Calculated properties

Calculations on EuAuAs [P63/mmc] with DFT-r2SCAN yield an electronic density of states at the Fermi level N(EF) of 0.14 per eV per atom.

With DFT-r2SCAN, we obtain for Rh2SbTe3 [Pm] an electronic density of states at the Fermi level N(EF) of 0.46 per eV per atom.

With r²SCAN+rVV10, we obtain for SrRhBi [Pnma] an electronic density of states at the Fermi level N(EF) of 0.58 per eV per atom.

With DFT-r2SCAN, we obtain for La2AgAu6 [P-3m1] an electronic density of states at the Fermi level N(EF) of 0.43 per eV per atom.

With r²SCAN+rVV10, we obtain for BaPb8As6 [R-3] an electronic density of states at the Fermi level N(EF) of 0.031 per eV per atom.

Calculations on Sc3Fe2Ge3 [Cmcm] with DFT-r2SCAN yield an electronic density of states at the Fermi level N(EF) of 0.42 per eV per atom.

Calculations on LaRhC2 [P41] with DFT-r2SCAN yield an electronic density of states at the Fermi level N(EF) of 0.063 per eV per atom.

Calculations on Ca2Ni3RhGe4 [P-4m2] with DFT-r2SCAN yield an electronic density of states at the Fermi level N(EF) of 0.42 per eV per atom.

Calculations on Ca3Ga8Al3 [Immm] with DFT-r2SCAN yield an electronic density of states at the Fermi level N(EF) of 0.31 per eV per atom.

Calculations on NbMnRuZn [F-43m] with DFT-r2SCAN yield an electronic density of states at the Fermi level N(EF) of 0.59 per eV per atom.

With DFT-r2SCAN, we obtain for Sc3Pd7Si4 [C2/m] an electronic density of states at the Fermi level N(EF) of 0.47 per eV per atom.

Calculations on Pd5Zn2Sb [Fmm2] with DFT-r2SCAN yield an electronic density of states at the Fermi level N(EF) of 0.35 per eV per atom.

Calculations on uranium trisilicide [Pm-3m] with DFT-r2SCAN yield an electronic density of states at the Fermi level N(EF) of 0.46 per eV per atom.

With DFT-r2SCAN, we obtain for FeCoNi3 [Cmcm] an electronic density of states at the Fermi level N(EF) of 0.60 per eV per atom.

With DFT-r2SCAN, we obtain for HfNb5 [Cmmm] an electronic density of states at the Fermi level N(EF) of 1.50 per eV per atom.

Calculations on Ni12GaSn3 [P4/mmm] with DFT-r2SCAN yield an electronic density of states at the Fermi level N(EF) of 0.51 per eV per atom.